DFT results

Compound	Case	Functional	Remark	Result
bare RuAl(110) surface	surface Ru atom (bonded to 6 Al and 4 Ru, and to C of the adsorbate; 0.1 Å above the adsorbate-free surface's top heavy atom) beside intact adsorbed CF3, coverage 1.00 per nm²	RPBE ΔSCF on r2SCAN+rVV10 geometries	its lab check passed, but had no case like this; at best metastable, as a reacted form is lower	Ru 3d5/2 chemical shift referenced to the substrate's own Ru 3d5/2 line 0.31 eV
bare RuO2(110) surface	surface Ru atom (bonded to 5 O; 1.4 Å below the surface's top heavy atom; one of 6 alike)	PBEsol ΔSCF on r2SCAN+rVV10 geometries	-	Ru 3d5/2 chemical shift referenced to the substrate's own Ru 3d5/2 line -0.29 eV
Ru(0001), with a quarter layer of O in hcp hollows (2×2)	Ru atom (bonded to 8 C) of intact adsorbed RuCpEt(CO)2, coverage 0.99 per nm²	PBEsol ΔSCF on r2SCAN+rVV10 geometries	not checked against measurements; at best metastable, as a reacted form is lower; less sure for a transition metal in a compound	core-level Ru 3d5/2 binding-energy shift (relative to Ru bonded to 8 C in gaseous RuCpEt(CO)2, after adding the adsorbate-free surface's work function) -1.17 eV
Ir(111), with a quarter layer of O in fcc hollows (2×2)	Ru atom (bonded to H and 10 C) of intact adsorbed Ru(EtCp)2, coverage 0.98 per nm²	PBEsol ΔSCF on r2SCAN+rVV10 geometries	not checked against measurements; partly dissociated, with a bond stretched by over 18%; less sure for a transition metal in a compound	core-level Ru 3d5/2 binding-energy shift (relative to Ru bonded to 10 C in gaseous Ru(EtCp)2, after adding the adsorbate-free surface's work function) 0.87 eV
gaseous tricarbonyl(1,3-cyclohexadiene)ruthenium (Ru(chd)(CO)3)	Ru atom (bonded to 7 C), isolated molecule	r2SCAN ΔSCF on r2SCAN+rVV10 geometries	its lab check passed, but lacked some of these elements; less sure for a transition metal in a compound	core-level Ru 3d5/2 binding-energy shift (relative to Ru bonded to 10 C in gaseous RuCp2) 1.65 eV; initial-state part of the Ru 3d5/2 shift (relative to Ru bonded to 10 C in gaseous RuCp2) 1.96 eV; final-state (screening) part of the Ru 3d5/2 shift (relative to Ru bonded to 10 C in gaseous RuCp2) -0.31 eV
gaseous (2,4-dimethylpentadienyl)(ethylcyclopentadienyl)ruthenium (Ru(EtCp)(dmpd))	Ru atom (bonded to 10 C), isolated molecule	RPBE ΔSCF on r2SCAN+rVV10 geometries	its lab check passed, but lacked some of these elements; less sure for a transition metal in a compound	core-level Ru 3d5/2 binding-energy shift (relative to Ru bonded to 10 C in gaseous RuCp2) -0.16 eV